DFT results

Within r2SCAN+rVV10, Sn0.52In0.26Ga0.22O1.76 glass (remark: a learned potential made the glass) is found to have an electronic dielectric constant of 4.24 and a static dielectric constant of 14.2.

amorphous Si50Al35Sr15 oxynitride with 11% N was studied in r2SCAN+rVV10 (remark: a learned potential made the glass), where its electronic dielectric constant equals 2.61 and its static dielectric constant equals 6.90.

Sn0.57In0.2Ga0.14Al0.09O1.785 glass was studied in r2SCAN+rVV10 (remark: a learned potential made the glass), where its electronic dielectric constant equals 4.17 and its static dielectric constant equals 14.1.

Within r2SCAN+rVV10, amorphous Ge31Si22Te30Se17 (remark: a learned potential made the glass) is found to have an electronic dielectric constant of 11.5 and a static dielectric constant of 16.1.

amorphous La69Hf26Zr5 oxide was studied in r2SCAN+rVV10 (remark: a learned potential made the glass), where its electronic dielectric constant equals 4.29 and its static dielectric constant equals 25.4.

Within r2SCAN+rVV10, amorphous Al55Hf45 oxynitride with 42% N (remark: a learned potential made the glass) is found to have an electronic dielectric constant of 4.63 and a static dielectric constant of 17.5.

amorphous Si52Al48 oxynitride with 20% N was studied in r2SCAN+rVV10 (remark: a learned potential made the glass), where its electronic dielectric constant equals 2.78 and its static dielectric constant equals 6.73.

Zr0.55Hf0.21Ba0.17Sc0.07O1.795 glass was studied in r2SCAN+rVV10 (remark: a learned potential made the glass), where its electronic dielectric constant equals 4.21 and its static dielectric constant equals 19.8.